Simulation summary

| Formula | Case | Theory | Remark | Initial-state O 1s binding energy relative to the average for oxygen in the defect-free film [eV] | Initial-state O 1s core-level binding energy shift relative to the same atom in the defect-free structure [eV] |
|---|---|---|---|---|---|
| amorphous Ga-Zn oxide (Ga:Zn = 1:2) | O atom (bonded to 1 Ga and 2 Zn; to 1 Ga and 3 Zn without the defect; 2.91 Å from the defect) at an O vacancy holding one H (charge -1; as H on metal; the missing O was bonded to 2 Ga and 1 Zn; nearest metals Zn at 1.8 Å, Ga at 1.9 Å, Ga at 2.1 Å, Zn at 2.7 Å and Ga at 3.4 Å) | DFT-r2SCAN | not checked against measurements; a learned potential made the glass; metals trap two of the electrons, and in HSE06 such forms are almost never as stable as charge +1; without the cell's charged background, about 0.2 eV higher per unit of positive charge; with the core hole its sign may differ | -0.36 | -0.27 |
| non-crystalline In–Ga–Zn oxide with [In]:[Ga]:[Zn] = 3:2:1 | O atom (of a hydroxyl; neighbours In at 2.26 Å (which has 6 O), In at 2.28 Å (7 O), In at 2.39 Å (6 O), In at 2.54 Å (6 O); H at 0.981 Å; 0.98 Å from the defect) at interstitial H (charge +1; as a hydroxyl; nearest metals In at 2.6 Å, In at 2.7 Å, In at 2.7 Å, Ga at 2.8 Å and In at 3.0 Å) | DFT-r2SCAN | not checked against measurements; a learned potential made the glass; without the cell's charged background, about 0.2 eV higher per unit of positive charge; with the core hole its sign may differ | 0.74 | 1.29 |
| amorphous In-Ga-Zn oxide (In:Ga:Zn = 1:2:1) | O atom (bonded to 3 In and 1 Ga; to 2 In and 1 Ga without the defect; 3.45 Å from the defect) at an O vacancy (charge +2; the missing O was bonded to 2 In, 1 Ga and 1 Zn; nearest metals In at 2.3 Å, In at 2.5 Å, Ga at 2.5 Å, Zn at 2.5 Å and In at 3.3 Å) | DFT-r2SCAN | not checked against measurements; a learned potential made the glass; without the cell's charged background, about 0.2 eV higher per unit of positive charge; with the core hole its sign may differ | 0.15 | 0.41 |
| amorphous Ga-Zn oxide (Ga:Zn = 2:1) | O atom (bonded to 2 Ga and 1 Zn; 3.28 Å from the defect) at interstitial H (charge -1; as a hydroxyl; nearest metals Ga at 2.3 Å, Zn at 2.4 Å, Ga at 2.5 Å, Ga at 2.5 Å and Zn at 2.7 Å) | DFT-r2SCAN | not checked against measurements; a learned potential made the glass; metals trap two of the electrons; includes a lasting rearrangement of the glass; without the cell's charged background, about 0.2 eV higher per unit of positive charge; with the core hole its sign may differ | 0.01 | 0.30 |
| amorphous indium-zinc oxide (1:3 In:Zn) | O atom (bonded to 2 In and 2 Zn; 2.53 Å from the defect) at an O vacancy with one H 3.4 Å away (charge -1; as H on metal; the missing O was bonded to 3 In and 1 Zn; the metals nearest to the vacant site are In at 1.7 Å, Zn at 2.0 Å, Zn at 2.2 Å, Zn at 2.7 Å and Zn at 3.0 Å) | DFT-r2SCAN | not checked against measurements; a learned potential made the glass; it may ionize in a larger cell; metals trap two of the electrons, and in HSE06 such forms are almost never as stable as charge +1; without the cell's charged background, about 0.2 eV higher per unit of positive charge; with the core hole its sign may differ | 0.03 | -0.42 |
| amorphous indium-gallium oxide (1:5 In:Ga) | O atom (bonded to 2 In and 1 Ga; 3.63 Å from the defect) at an O vacancy (charge 0; the missing O was bonded to 1 In and 2 Ga; nearest metals Ga at 1.3 Å, Ga at 1.4 Å, In at 2.6 Å, Ga at 3.3 Å and In at 3.7 Å) | DFT-r2SCAN | not checked against measurements; a learned potential made the glass; with the core hole its sign may differ | -0.43 | 0.04 |
| reduced-density amorphous InGaZnO$_{4}$ (ρ = 5.24 g cm⁻³) | O atom (bonded to 2 In and 2 Zn; to 1 In, 1 Ga and 2 Zn without the defect; 3.17 Å from the defect) at an O vacancy with one H 4.2 Å away (charge -1; as H on metal; the missing O was bonded to 2 In and 1 Zn; the metals nearest to the vacant site are In at 1.6 Å, In at 1.8 Å, Zn at 2.2 Å, Zn at 2.6 Å and In at 3.4 Å) | DFT-r2SCAN | not checked against measurements; a learned potential made the glass; metals trap two of the electrons, and in HSE06 such forms are almost never as stable as charge +1; without the cell's charged background, about 0.2 eV higher per unit of positive charge; with the core hole its sign may differ | 0.06 | 0.33 |
| non-crystalline In–Ga–Zn oxide with [In]:[Ga]:[Zn] = 2:1:3 | O atom (bonded to 2 In and 2 Zn; 2.41 Å from the defect) at an O vacancy (charge +2; the missing O was bonded to 2 In and 1 Zn; nearest metals Zn at 2.1 Å, In at 2.4 Å, In at 2.8 Å, Zn at 3.1 Å and Zn at 3.1 Å) | DFT-r2SCAN | not checked against measurements; a learned potential made the glass; includes a lasting rearrangement of the glass; without the cell's charged background, about 0.2 eV higher per unit of positive charge; with the core hole its sign may differ | -0.02 | 0.20 |
| amorphous Ga2O3 | O atom (bonded to 4 Ga; 2.90 Å from the defect) at an O vacancy (charge +2; the missing O was bonded to 3 Ga; nearest metals Ga at 1.6 Å, Ga at 2.1 Å, Ga at 2.2 Å, Ga at 3.1 Å and Ga at 3.3 Å) | DFT-r2SCAN | not checked against measurements; a learned potential made the glass; includes a lasting rearrangement of the glass; without the cell's charged background, about 0.2 eV higher per unit of positive charge; with the core hole its sign may differ | 0.38 | 0.16 |
| amorphous In-Ga-Zn oxide (In:Ga:Zn = 3:1:2) | O atom (bonded to 3 In and 1 Ga; 2.78 Å from the defect) at an O vacancy holding two H (charge 0; as two H on metals; the missing O was bonded to 2 In, 1 Ga and 1 Zn; nearest metals In at 2.0 Å, In at 2.2 Å, Ga at 2.3 Å, Zn at 2.8 Å and Ga at 3.3 Å) | DFT-r2SCAN | not checked against measurements; a learned potential made the glass; includes a lasting rearrangement of the glass; with the core hole its sign may differ | 0.22 | -0.02 |
| amorphous indium-zinc oxide (2:1 In:Zn) | O atom (bonded to 3 In and 1 Zn; 3.59 Å from the defect) at an O vacancy holding one H (charge +1; as H on metal; the missing O was bonded to 3 In and 1 Zn; nearest metals Zn at 2.0 Å, In at 2.1 Å, In at 2.2 Å, In at 2.8 Å and In at 3.5 Å) | DFT-r2SCAN | not checked against measurements; a learned potential made the glass; without the cell's charged background, about 0.2 eV higher per unit of positive charge; with the core hole its sign may differ | 0.20 | 0.07 |
| amorphous In-Ga-Zn oxide (In:Ga:Zn = 1:4:1) | O atom (bonded to 3 In; 2.69 Å from the defect) at an O vacancy (charge 0; the missing O was bonded to 3 In and 1 Ga; nearest metals Ga at 1.6 Å, In at 1.8 Å, In at 2.6 Å, In at 2.7 Å and Ga at 3.2 Å) | DFT-r2SCAN | not checked against measurements; a learned potential made the glass; with the core hole its sign may differ | -0.55 | 0.15 |
| amorphous indium-zinc oxide (1:2 In:Zn) | O atom (bonded to 1 In and 3 Zn; 3.66 Å from the defect) at an O vacancy (charge +2; the missing O was bonded to 2 In and 2 Zn; nearest metals Zn at 2.2 Å, In at 2.5 Å, Zn at 2.6 Å, In at 2.6 Å and Zn at 3.3 Å) | DFT-r2SCAN | not checked against measurements; a learned potential made the glass; without the cell's charged background, about 0.2 eV higher per unit of positive charge; with the core hole its sign may differ | 0.60 | 0.24 |
| amorphous indium-gallium oxide (3:1 In:Ga) | O atom (bonded to 2 In and 2 Ga; 3.80 Å from the defect) at interstitial H (charge +1; as a hydroxyl; nearest metals In at 2.5 Å, In at 2.7 Å, In at 2.9 Å, In at 3.2 Å and In at 3.3 Å) | DFT-r2SCAN | not checked against measurements; a learned potential made the glass; without the cell's charged background, about 0.2 eV higher per unit of positive charge; with the core hole its sign may differ | 0.71 | 0.18 |
| amorphous Ga-Zn oxide (Ga:Zn = 1:1) | O atom (bonded to 1 Ga and 2 Zn; 3.86 Å from the defect) at interstitial H (charge +1; as a hydroxyl; nearest metals Zn at 2.3 Å, Zn at 2.3 Å, Ga at 2.4 Å, Zn at 2.5 Å and Ga at 3.0 Å) | DFT-r2SCAN | not checked against measurements; a learned potential made the glass; without the cell's charged background, about 0.2 eV higher per unit of positive charge; with the core hole its sign may differ | -0.21 | 0.05 |
| non-crystalline In–Ga–Zn oxide with [In]:[Ga]:[Zn] = 1:3:6 | O atom (bonded to 1 Ga and 2 Zn; to 1 Ga and 3 Zn without the defect; 3.25 Å from the defect) at two interstitial H from a split H2 (charge 0; as one H on metal and a hydroxyl; the metals nearest to either H are Zn at 1.7 Å, Zn at 1.8 Å, Ga at 2.3 Å, Zn at 2.5 Å and In at 2.7 Å) | DFT-r2SCAN | not checked against measurements; a learned potential made the glass; with the core hole its sign may differ | 0.32 | -0.14 |
| non-crystalline In–Ga–Zn oxide with [In]:[Ga]:[Zn] = 5:1:3 | O atom (bonded to 2 In and 2 Zn; 3.45 Å from the defect) at an O vacancy with one H 3.8 Å away (charge -1; as H on metal; the missing O was bonded to 1 Ga and 2 Zn; the metals nearest to the vacant site are In at 1.6 Å, In at 1.8 Å, Zn at 1.9 Å, Zn at 3.5 Å and In at 3.6 Å) | DFT-r2SCAN | not checked against measurements; a learned potential made the glass; it may ionize in a larger cell; metals trap two of the electrons, and in HSE06 such forms are almost never as stable as charge +1; without the cell's charged background, about 0.2 eV higher per unit of positive charge; with the core hole its sign may differ | -0.38 | -0.73 |
| amorphous In-Ga-Zn oxide (In:Ga:Zn = 10:1:1) | O atom (bonded to 3 In and 1 Zn; 3.17 Å from the defect) at an O vacancy (charge +2; the missing O was bonded to 2 In and 1 Zn; nearest metals Zn at 1.9 Å, In at 2.2 Å, In at 2.3 Å, In at 3.2 Å and In at 3.5 Å) | DFT-r2SCAN | not checked against measurements; a learned potential made the glass; without the cell's charged background, about 0.2 eV higher per unit of positive charge; with the core hole its sign may differ | 0.15 | 0.45 |
| non-crystalline In–Ga–Zn oxide with [In]:[Ga]:[Zn] = 4:1:1 | O atom (bonded to 2 In and 1 Zn; 2.61 Å from the defect) at interstitial H (charge -1; as H on metal; nearest metals Zn at 1.7 Å, In at 1.9 Å, In at 3.1 Å, Zn at 3.2 Å and In at 3.2 Å) | DFT-r2SCAN | not checked against measurements; a learned potential made the glass; usually not the lowest form at this charge; without the cell's charged background, about 0.2 eV higher per unit of positive charge; with the core hole its sign may differ | -0.12 | -0.10 |
| non-crystalline In–Ga–Zn oxide with [In]:[Ga]:[Zn] = 5:1:6 | O atom (bonded to 2 In and 2 Zn; 3.72 Å from the defect) at an O vacancy (charge +2; the missing O was bonded to 2 In and 1 Ga; nearest metals Ga at 1.8 Å, In at 2.4 Å, In at 2.6 Å, Zn at 3.2 Å and In at 3.5 Å) | DFT-r2SCAN | not checked against measurements; a learned potential made the glass; without the cell's charged background, about 0.2 eV higher per unit of positive charge; with the core hole its sign may differ | 0.26 | -0.10 |
| amorphous gallium-zinc oxide (5:1 Ga:Zn) | O atom (of a hydroxyl; neighbours Ga at 1.87 Å (which has 5 O), Ga at 1.94 Å (5 O); H at 0.994 Å; 0.99 Å from the defect) at interstitial H (charge +1; as a hydroxyl; nearest metals Ga at 2.4 Å, Ga at 2.4 Å, Ga at 2.6 Å, Zn at 2.7 Å and Zn at 3.1 Å) | DFT-r2SCAN | not checked against measurements; a learned potential made the glass; without the cell's charged background, about 0.2 eV higher per unit of positive charge; with the core hole its sign may differ | 0.52 | 0.79 |
| amorphous indium-zinc oxide (5:1 In:Zn) | O atom (bonded to 2 In and 1 Zn; 2.58 Å from the defect) at an O vacancy holding two H (charge 0; as two H on metals; the missing O was bonded to 3 In; nearest metals In at 2.0 Å, In at 2.1 Å, In at 2.2 Å, In at 3.3 Å and Zn at 3.3 Å) | DFT-r2SCAN | not checked against measurements; a learned potential made the glass; with the core hole its sign may differ | -0.52 | 0.31 |
| amorphous In-Ga-Zn oxide (In:Ga:Zn = 1:1:2) | O atom (bonded to 1 In and 3 Zn; 3.32 Å from the defect) at an O vacancy with one H 4.8 Å away (charge -1; as H on metal; the missing O was bonded to 1 In and 2 Zn; the metals nearest to the vacant site are In at 1.4 Å, Zn at 2.0 Å, Zn at 2.5 Å, Zn at 3.1 Å and Zn at 3.3 Å) | DFT-r2SCAN | not checked against measurements; a learned potential made the glass; metals trap two of the electrons, and in HSE06 such forms are almost never as stable as charge +1; without the cell's charged background, about 0.2 eV higher per unit of positive charge; with the core hole its sign may differ | -0.21 | -0.21 |
| amorphous indium-gallium oxide (2:1 In:Ga) | O atom (bonded to 3 In and 1 Ga; 2.53 Å from the defect) at an O vacancy holding one H (charge +1; as H on metal; the missing O was bonded to 4 In; nearest metals In at 2.0 Å, In at 2.3 Å, In at 2.4 Å, In at 2.5 Å and In at 3.3 Å) | DFT-r2SCAN | not checked against measurements; a learned potential made the glass; includes a lasting rearrangement of the glass; without the cell's charged background, about 0.2 eV higher per unit of positive charge; with the core hole its sign may differ | 0.56 | 0.18 |
| amorphous indium-gallium oxide (1:2 In:Ga) | O atom (bonded to 1 In and 2 Ga; to 2 In and 2 Ga without the defect; 2.13 Å from the defect) at an O vacancy holding one H (charge +1; as H on metal; the missing O was bonded to 1 In and 2 Ga; nearest metals Ga at 1.9 Å, In at 2.2 Å, Ga at 2.3 Å, Ga at 3.1 Å and Ga at 3.7 Å) | DFT-r2SCAN | not checked against measurements; a learned potential made the glass; without the cell's charged background, about 0.2 eV higher per unit of positive charge; with the core hole its sign may differ | 0.14 | 0.23 |
| non-crystalline In–Ga–Zn oxide with [In]:[Ga]:[Zn] = 2:2:1 | O atom (bonded to 1 In, 1 Ga and 1 Zn; 2.93 Å from the defect) at interstitial H (charge +1; as a hydroxyl; nearest metals In at 2.7 Å, Zn at 2.9 Å, In at 3.0 Å, Zn at 3.0 Å and In at 3.0 Å) | DFT-r2SCAN | not checked against measurements; a learned potential made the glass; includes a lasting rearrangement of the glass; without the cell's charged background, about 0.2 eV higher per unit of positive charge; with the core hole its sign may differ | -0.05 | -0.21 |
| non-crystalline In–Ga–Zn oxide with [In]:[Ga]:[Zn] = 2:3:1 | O atom (bonded to 1 In and 3 Ga; 3.00 Å from the defect) at an O vacancy holding one H (charge -1; as H on metal; the missing O was bonded to 1 In, 1 Ga and 2 Zn; nearest metals Zn at 1.8 Å, Zn at 1.9 Å, Ga at 2.1 Å, In at 2.4 Å and In at 3.4 Å) | DFT-r2SCAN | not checked against measurements; a learned potential made the glass; metals trap two of the electrons, and in HSE06 such forms are almost never as stable as charge +1; without the cell's charged background, about 0.2 eV higher per unit of positive charge; with the core hole its sign may differ | 0.43 | -0.08 |
| non-crystalline In–Ga–Zn oxide with [In]:[Ga]:[Zn] = 1:3:2 | O atom (bonded to 2 Ga and 1 Zn; 3.08 Å from the defect) at interstitial H (charge +1; as a hydroxyl; nearest metals Zn at 2.4 Å, In at 2.5 Å, Zn at 2.6 Å, Ga at 2.8 Å and Zn at 3.5 Å) | DFT-r2SCAN | not checked against measurements; a learned potential made the glass; without the cell's charged background, about 0.2 eV higher per unit of positive charge; with the core hole its sign may differ | 0.08 | 0.13 |
| amorphous gallium-zinc oxide (1:5 Ga:Zn) | O atom (neighbours Zn at 1.88 Å (which has 3 O), Ga at 1.94 Å (4 O), Zn at 2.13 Å (5 O), Zn at 2.15 Å (4 O); 2.12 Å from the defect) at an O vacancy (charge +2; the missing O was bonded to 4 Zn; nearest metals Zn at 1.9 Å, Zn at 2.0 Å, Zn at 2.3 Å, Zn at 2.4 Å and Ga at 2.9 Å) | DFT-r2SCAN | not checked against measurements; a learned potential made the glass; without the cell's charged background, about 0.2 eV higher per unit of positive charge; with the core hole its sign may differ | 0.73 | 0.77 |
| non-crystalline In–Ga–Zn oxide with [In]:[Ga]:[Zn] = 3:1:1 | O atom (bonded to 1 In, 1 Ga and 1 Zn; 2.81 Å from the defect) at an O vacancy holding one H (charge -1; as H on metal; the missing O was bonded to 2 In and 2 Zn; nearest metals Zn at 1.7 Å, In at 1.9 Å, Zn at 2.2 Å, In at 2.4 Å and Zn at 3.3 Å) | DFT-r2SCAN | not checked against measurements; a learned potential made the glass; it may ionize in a larger cell; metals trap two of the electrons, and in HSE06 such forms are almost never as stable as charge +1; without the cell's charged background, about 0.2 eV higher per unit of positive charge; with the core hole its sign may differ | -0.04 | -0.04 |
| amorphous indium-gallium oxide (1:1 In:Ga) | O atom (bonded to 1 In and 2 Ga; 2.83 Å from the defect) at an O vacancy (charge +2; the missing O was bonded to 1 In and 2 Ga; nearest metals In at 2.4 Å, Ga at 2.9 Å, In at 3.3 Å, Ga at 3.4 Å and Ga at 3.5 Å) | DFT-r2SCAN | not checked against measurements; a learned potential made the glass; includes a lasting rearrangement of the glass; without the cell's charged background, about 0.2 eV higher per unit of positive charge; with the core hole its sign may differ | 0.35 | -0.05 |